Compound	Symmetry	System	measured	Method	Remark	Result
NiMnSb2O6	C2/c	temperature: 300	-	HSE06	without scattering by spins	largest principal value of the lattice thermal conductivity tensor at room temperature (HSE06, phonon BTE) 5.48 W/m·K; κL,avg (300 K, isotopically pure, BTE, HSE06) 4.16 W/m·K; phonon thermal conductivity along a at room temperature from the BTE with HSE06 force constants 3.82 W/m·K; phononic thermal conductivity κph parallel to the crystallographic b axis at room temperature from the BTE at the HSE06 level 3.35 W/m·K; c-axis lattice thermal conductivity at room temperature from the Boltzmann transport equation with HSE06 5.48 W/m·K
Ca2SiO4	P-3m1	-	-	HSE06	-	largest principal value of the lattice thermal conductivity tensor at room temperature (HSE06, phonon BTE) 6.17 W/m·K
GePN3	P21	-	-	HSE06	-	largest principal value of the lattice thermal conductivity tensor at room temperature (HSE06, phonon BTE) 65.77 W/m·K; HSE06 gain in phonon thermal conductivity at room temperature on removing isotope scattering 5.5 %
La3BiO7	Cmcm	temperature: 300	-	HSE06	-	largest principal value of the lattice thermal conductivity tensor at room temperature (HSE06, phonon BTE) 3.16 W/m·K; κL,avg (300 K, isotopically pure, BTE, HSE06) 2.40 W/m·K; HSE06-BTE ratio of four-phonon to total scattering for heat-conducting modes at room temperature 23.2 %; phonon mean free path at 50% cumulative lattice thermal conductivity at room temperature (BTE, HSE06) 25.4 nm; phonon thermal conductivity along a at room temperature from the BTE with HSE06 force constants 1.84 W/m·K; phononic thermal conductivity κph parallel to the crystallographic b axis at room temperature from the BTE at the HSE06 level 2.20 W/m·K
calcite-type AlBO3	R-3c	temperature: 300	-	HSE06	-	largest principal value of the lattice thermal conductivity tensor at room temperature (HSE06, phonon BTE) 42.97 W/m·K; κL,avg (300 K, isotopically pure, BTE, HSE06) 42.77 W/m·K; HSE06-BTE ratio of four-phonon to total scattering for heat-conducting modes at room temperature 3.3 %; phonon mean free path at 50% cumulative lattice thermal conductivity at room temperature (BTE, HSE06) 35.5 nm; phonon thermal conductivity along a at room temperature from the BTE with HSE06 force constants 42.97 W/m·K; phononic thermal conductivity κph parallel to the crystallographic b axis at room temperature from the BTE at the HSE06 level 42.97 W/m·K
CdAs2	I4122	temperature: 300	-	HSE06	-	largest principal value of the lattice thermal conductivity tensor at room temperature (HSE06, phonon BTE) 4.96 W/m·K; κL,avg (300 K, isotopically pure, BTE, HSE06) 3.49 W/m·K; HSE06-BTE ratio of four-phonon to total scattering for heat-conducting modes at room temperature 10.0 %; phonon mean free path at 50% cumulative lattice thermal conductivity at room temperature (BTE, HSE06) 60.1 nm; phonon thermal conductivity along a at room temperature from the BTE with HSE06 force constants 2.71 W/m·K; phononic thermal conductivity κph parallel to the crystallographic b axis at room temperature from the BTE at the HSE06 level 2.71 W/m·K
Zn2PbSiP4	I-4	-	-	HSE06	-	largest principal value of the lattice thermal conductivity tensor at room temperature (HSE06, phonon BTE) 19.66 W/m·K
MnZrO3	R3c	temperature: 300	-	HSE06	without scattering by spins	largest principal value of the lattice thermal conductivity tensor at room temperature (HSE06, phonon BTE) 7.36 W/m·K; κL,avg (300 K, isotopically pure, BTE, HSE06) 6.89 W/m·K; phonon thermal conductivity along a at room temperature from the BTE with HSE06 force constants 6.61 W/m·K; phononic thermal conductivity κph parallel to the crystallographic b axis at room temperature from the BTE at the HSE06 level 6.61 W/m·K; c-axis lattice thermal conductivity at room temperature from the Boltzmann transport equation with HSE06 7.36 W/m·K
Mg3SeS2	P-3m1	temperature: 300	-	HSE06	-	largest principal value of the lattice thermal conductivity tensor at room temperature (HSE06, phonon BTE) 5.34 W/m·K; κL,avg (300 K, isotopically pure, BTE, HSE06) 5.25 W/m·K; 4ph share of heat-carrying phonon scattering at room temperature in HSE06 12 %; phonon mean free path at 50% cumulative lattice thermal conductivity at room temperature (BTE, HSE06) 12.5 nm; phonon thermal conductivity along a at room temperature from the BTE with HSE06 force constants 5.34 W/m·K; phononic thermal conductivity κph parallel to the crystallographic b axis at room temperature from the BTE at the HSE06 level 5.34 W/m·K
rocksalt MnO	-	temperature: 300	thermal conductivity = 11.8 W/(m K) (manganosite, 298 K)	HSE06	without scattering by spins	largest principal value of the lattice thermal conductivity tensor at room temperature (HSE06, phonon BTE) 12.81 W/m·K; κL,avg (300 K, isotopically pure, BTE, HSE06) 12.82 W/m·K; phonon thermal conductivity along a at room temperature from the BTE with HSE06 force constants 12.81 W/m·K; phononic thermal conductivity κph parallel to the crystallographic b axis at room temperature from the BTE at the HSE06 level 12.81 W/m·K; c-axis lattice thermal conductivity at room temperature from the Boltzmann transport equation with HSE06 12.81 W/m·K
CuHg2GaS4	I-42m	temperature: 300	-	HSE06	-	largest principal value of the lattice thermal conductivity tensor at room temperature (HSE06, phonon BTE) 1.75 W/m·K; κL,avg (300 K, isotopically pure, BTE, HSE06) 1.57 W/m·K; HSE06-BTE ratio of four-phonon to total scattering for heat-conducting modes at room temperature 30.6 %; phonon mean free path at 50% cumulative lattice thermal conductivity at room temperature (BTE, HSE06) 31.1 nm; phonon thermal conductivity along a at room temperature from the BTE with HSE06 force constants 1.75 W/m·K; phononic thermal conductivity κph parallel to the crystallographic b axis at room temperature from the BTE at the HSE06 level 1.75 W/m·K
Sr5Ag2O8	I4/mmm	temperature: 300	-	HSE06	-	largest principal value of the lattice thermal conductivity tensor at room temperature (HSE06, phonon BTE) 4.52 W/m·K; κL,avg (300 K, isotopically pure, BTE, HSE06) 4.02 W/m·K; HSE06-BTE ratio of four-phonon to total scattering for heat-conducting modes at room temperature 10.3 %; phonon mean free path at 50% cumulative lattice thermal conductivity at room temperature (BTE, HSE06) 12.1 nm; phonon thermal conductivity along a at room temperature from the BTE with HSE06 force constants 3.76 W/m·K; phononic thermal conductivity κph parallel to the crystallographic b axis at room temperature from the BTE at the HSE06 level 3.76 W/m·K